DFT results

At the one-shot HSE06 on r2SCAN+rVV10 orbitals and geometries level, a free-standing α-Ga2O3(01-12) thin film (corundum, R-3c, 8 cation layers) (indices based on a 5.0 × 5.0 × 13.4 Å unit cell, bare surfaces) (remark: not checked against measurements; the k-mesh can miss a band edge) shows an electron affinity (from the bulk band edge, mean of both faces) of 3.50 eV. At the LAK + Landauer transport level, the Σ55 (756)[11-2] symmetric tilt grain boundary in bcc Mo (remark: the same calculation in r2SCAN missed its lab check) shows a specific resistance of 0.824 fΩ m², a mean electron reflection probability of 48.9 % and a Landauer conductance per area of 0.5932 ×10¹⁵ S/m². According to r²SCAN, the F-43m SiGe host with indium incorporated at 0.926% of the germanium lattice positions (2.2×10²⁰ cm⁻³) (ordered alloy supercell, periodic charge-neutral doping, pristine r2SCAN lattice constants) (remark: not checked against measurements) has a change from spin-orbit coupling in the Fermi level's depth in the band (undoped host with as many holes in rigid bands) of 0.051 eV. At the HSE level, a Si dangling bond (backed by two Si and one Ge) near the interface of HfO2/SiO2 on Si0.75Ge0.25(001) strained to Si (0.5 Å into the Si0.75Ge0.25 from interface 1, the upper (001) face of Si0.75Ge0.25 against SiO2) (remark: one site in one model; this method failed its lab check on Si and SiC) shows a transition level above valence band of Si0.75Ge0.25 (0/-1) of 0.57 eV. At the PBE0-D3(BJ)/SMD//B3LYP-D4 level, the aqueous cleavage of the Si-H bond of Si(SiH3)(PH2)(OH)-H (a cluster model of silicon with phosphorus) by water (3 additional explicit water molecules, pure water, associative mechanism) (remark: this method missed its lab check; in ωB97M-V/SMD it lies below a neighboring minimum, so is no barrier from that side) shows a Gibbs energy of the first transition state relative to the separated reactants (Si-O forms and 2 H transfers, 25 °C) of 71.2 kJ/mol. According to r2SCAN+rVV10//rev-vdW-DF2, the reaction Co(Me-amd)2(g) + 2 SiH3N(CH3)2(g) → CoSi2(s) + HMe-amd(g) + CH3NCNCH3(g) + 2 HN(CH3)2(g) + 1/2 C2H4(g) + 2 H2(g) (HMe-amd: N,N'-dimethylacetamidine, Me-amd: N,N'-dimethylacetamidinate) (remark: this method missed its lab check, putting depositions too far uphill) has an electronic reaction energy of -0.50 eV, a reaction free energy with each gas at 1 bar (200 °C) of -2.53 eV, a reaction free energy with each gas at 1 bar (300 °C) of -2.95 eV and a reaction free energy with each gas at 1 bar (400 °C) of -3.37 eV. According to scalar-relativistic CCSD(T), an isolated pair of neutral I and Os atoms (lowest electronic state found, head-on collision, by centre-of-mass energy) (remark: not checked against measurements) has a distance of closest approach (at 300 eV) of 1.019 Å, a distance of closest approach (at 1000 eV) of 0.761 Å and a distance of closest approach (at 3000 eV) of 0.561 Å. According to GGA-PBEsol, the band of the Si-H stretch of SiH bonded to Ge and two Si (one mode per cell) at the reacting site before the step H* + H* → H2(g) (at the two atoms of one dimer (Si-H and Ge-H)) on otherwise clean Si(001)-2×1 (2.4 nm² cell) (remark: not checked against measurements; rough, from few k-points) has an infrared intensity (per cell, summed over both in-plane directions) of 22 km/mol. At the transition-state theory on r2SCAN+rVV10 level, the reaction AlMe3 → C3H8Al* + H* (by C-H scission; AlMe3 = trimethylaluminium) at a full inhibitor layer of butanethiol (bound by BuSH → C4H9S* + ½ H2; 6.1 per nm²), less one molecule per cell, on bare Cu(111) (1.48 nm² cell, gas at 10 Pa) (remark: not checked against measurements; an unconfirmed saddle; assumes that the H is carried off; with estimated vibrations) shows a log10 of the net rate per site in s⁻¹, ignoring competing reactions (150 °C) of -6.2, a log10 of the net rate per site in s⁻¹, ignoring competing reactions (250 °C) of -5.1 and a log10 of the net rate per site in s⁻¹, ignoring competing reactions (350 °C) of -4.3. According to transition-state theory on ωB97M-V//r2SCAN+rVV10, the reaction OH* + AcOH → OAc* + H2O (AcOH = acetic acid) on amorphous WO3 with 4.1 OH/nm² (model of the native oxide on W) (in-plane cell area 1.46 nm², pressure of the gas 10 Pa) (remark: r2SCAN+rVV10 missed its lab check on sticking probabilities; from a constrained structure, not a true saddle; one patch of a glass that a learned potential made; with estimated vibrations) has a log10 of the net rate per site in s⁻¹, ignoring competing reactions (150 °C) of -2.5, a log10 of the net rate per site in s⁻¹, ignoring competing reactions (250 °C) of -2.0, a log10 of the net rate per site in s⁻¹, ignoring competing reactions (350 °C) of -1.5 and a log10 of the net rate per site in s⁻¹, ignoring competing reactions (450 °C) of -1.2. At the rev-vdW-DF2 level, the reaction 4 CoAl(s) + Co(acac)3(g) → 2 Al2O3(s) + 5 Co(s) + 39/4 C(s) + 21/4 CH4(g) (acac: acetylacetonate) (remark: this method missed its lab check, putting depositions too far uphill) shows an electronic reaction energy of -19.05 eV, a reaction free energy with each gas at 1 bar (200 °C) of -21.28 eV, a reaction free energy with each gas at 1 bar (300 °C) of -21.65 eV and a reaction free energy with each gas at 1 bar (400 °C) of -22.00 eV. According to transition-state theory on r2SCAN+rVV10, the reaction H2O → OH* + H* (dissociative adsorption) on Ru(0001), with a quarter layer of O in hcp hollows (2×2) (1.01 nm² cell) (remark: this method missed its lab check on barriers) has a log10 of the rate of crossing the barrier in s⁻¹ (from the gas at 1 Torr, per free site, 300 °C) of 4.7, a log10 of the rate of crossing the barrier in s⁻¹ (from the gas at 1 Torr, per free site, 400 °C) of 4.4, a log10 of the rate constant of crossing the barrier in s⁻¹ (from the adsorbed state, 100 °C) of 3.6, a log10 of the rate constant of crossing the barrier in s⁻¹ (from the adsorbed state, 200 °C) of 5.5, a log10 of the rate constant of crossing the barrier in s⁻¹ (from the adsorbed state, 300 °C) of 6.8 and a log10 of the rate constant of crossing the barrier in s⁻¹ (from the adsorbed state, 400 °C) of 7.7. According to r2SCAN + T-matrix and Boltzmann transport, a Cu_i center in diamond-cubic germanium (space group Fd-3m, no. 227) (q = +1, n_def = 1 × 10²⁰ cm⁻³, no scattering by free carriers) (remark: this method missed its lab check on dopants that give free carriers; rough, as an atom is too loosely held to be harmonic) has a mean phonon-defect scattering rate (0.5 THz) of 0.015 ns⁻¹, a mean phonon-defect scattering rate (1 THz) of 42 ns⁻¹, a mean phonon-defect scattering rate (1.5 THz) of 2.5 ns⁻¹, a mean phonon-defect scattering rate (2 THz) of 27 ns⁻¹, a mean phonon-defect scattering rate (3 THz) of 47 ns⁻¹ and a mean phonon-defect scattering rate (4 THz) of 21 ns⁻¹. At the rev-vdW-DF2 with spin-orbit coupling level, SnS2 on GaSe (antiparallel heterobilayer, AbbA CbA stacking) (stacking notation starts at the bottom, capitals mark anions, common in-plane lattice imposed on the layers) (remark: not checked against measurements) shows a valence band maximum relative to the vacuum above (at 0.24 of the way from Γ to K) of -6.067 eV, a share of the valence band maximum on layer 1 from the bottom of 89 %, a share of the valence band maximum on layer 2 from the bottom of 11 %, a conduction band minimum relative to the vacuum above (at M) of -5.526 eV, a share of the conduction band minimum on layer 1 from the bottom of 4 % and a share of the conduction band minimum on layer 2 from the bottom of 96 %. According to ωB97M-V//ωB97X-D3(BJ), the gas-phase dissociative ionization e⁻ + GeH2(OH2) → GeH2 + H2O⁺ + 2 e⁻ (remark: not checked against measurements) has a thermochemical threshold energy at 0 K of 12.96 eV. At the GGA-PBEsol level, layered hexagonal (held flat) GaN with Zn on 12.5% of the cation sites and Zr on 12.5% of the cation sites (stress-free, one quasi-random Ga36Zn6Zr6N48 cell) (remark: not checked against measurements) shows an energy relative to the wurtzite phase of 291.1 meV per formula unit.